SrTiO₃–SrHfO₃ perovskite superlattice with (111) orientation, (m, n) = (1, 3) cation planes, stress σ = 0, SG P21/c, pc axes a ≤ b ≤ c / PBEsol on r²SCAN+rVV10 geometries (remark: not checked against measurements) / mean Born effective charge of Sr along a 2.48 e / mean Born effective charge of Sr along b 2.53 e / mean Born effective charge of Sr along c 2.53 e / mean Born effective charge of Ti along a 6.29 e / mean Born effective charge of Ti along b 6.17 e / mean Born effective charge of Ti along c 6.17 e
perovskite SrTiO3 with 1 La for Sr and 1 Sc for Ti in 8 formula units, one quasi-random cell, stress-free, space group R3, pseudocubic axes a ≤ b ≤ c / PBEsol on r²SCAN+rVV10 geometries (remark: not checked against measurements) / mean Born effective charge of Sr along a 2.56 e / mean Born effective charge of Sr along b 2.56 e / mean Born effective charge of Sr along c 2.56 e / mean Born effective charge of La along a 4.19 e / mean Born effective charge of La along b 4.19 e / mean Born effective charge of La along c 4.19 e
perovskite SrTiO₃:Zn,Ta (1 Zn_Ti + 2 Ta_Ti per 4 f.u.), most favorable arrangement found, cell and ions relaxed, space group P1, referred to pseudo-cubic axes a ≤ b ≤ c / PBEsol on r²SCAN+rVV10 geometries (remark: not checked against measurements) / mean Born effective charge of Sr along a 2.55 e / mean Born effective charge of Sr along b 2.57 e / mean Born effective charge of Sr along c 2.61 e / mean Born effective charge of Ta along a 7.08 e / mean Born effective charge of Ta along b 6.94 e / mean Born effective charge of Ta along c 7.07 e
Ruddlesden-Popper form of Sr₄Ti₃O₁₀, (001) film clamped to the lattice of SrRuO3, space group I4/mmm, the ideal Ruddlesden-Popper cell's axes a ≤ b / PBEsol on r²SCAN+rVV10 geometries (remark: not checked against measurements) / mean Born effective charge of Sr along a 2.47 e / mean Born effective charge of Sr along b 2.47 e / mean Born effective charge of Sr along c 2.67 e / mean Born effective charge of Ti along a 7.10 e / mean Born effective charge of Ti along b 7.10 e / mean Born effective charge of Ti along c 6.25 e